DFT results

Q: What does RPBE//rev-vdW-DF2 give for the reaction AlCpI* → Al(Cp)* + I* on Al-terminated γ-TiAl(110)?
A: The activation barrier relative to the adsorbed reactant is 0.08 eV.

Q: What does rev-vdW-DF2 give for the loss of one H atom from adsorbed NH2 to the Hf/N-terminated HfN(100) surface, leaving NH* and H* (remark: this method missed its lab check; the program warned about an electronic state)?
A: The activation barrier relative to the adsorbed reactant is 1.87 eV.

Q: What does rev-vdW-DF2 give for CH3NH(ads) → CH2NH(ads) + H(ads) on the Rh(111) surface (remark: this method missed its lab check)?
A: The activation barrier relative to the adsorbed reactant is 0.58 eV.

Task: estimate the r²SCAN+rVV10//rev-vdW-DF2 result for SiClF3(ads) → SiF3(ads) + Cl(ads) on Si-terminated Mo5Si3(110) (remark: the same calculation in rev-vdW-DF2 missed its lab check).
Answer: activation barrier relative to the adsorbed reactant 0.56 eV and ETS − E(gas-phase reactant) 0.25 eV

Q: What does r²SCAN+rVV10//rev-vdW-DF2 give for C2H4(ads) → CH2CH(ads) + H(ads) on the Ru(0001) surface (remark: the same calculation in rev-vdW-DF2 missed its lab check)?
A: The activation barrier relative to the adsorbed reactant is 0.28 eV and the ETS − E(gas-phase reactant) is -1.44 eV.

Task: estimate the rev-vdW-DF2 result for SiClF2(ads) → SiClF(ads) + F(ads) on Si-terminated Mo3Si(110) (remark: this method missed its lab check).
Answer: activation barrier relative to the adsorbed reactant 0.68 eV

Q: What does RPBE//rev-vdW-DF2 give for the reaction CH3C(CH2)CH2* → tmm* + H* on Al-terminated RuAl(100) (tmm: trimethylenemethane)?
A: The activation barrier relative to the adsorbed reactant is 1.10 eV.

Q: What does rev-vdW-DF2 give for the reaction CF3C(O)O* → CF3CO* + O* on Ir(211) (remark: this method missed its lab check)?
A: The activation barrier relative to the adsorbed reactant is 1.19 eV.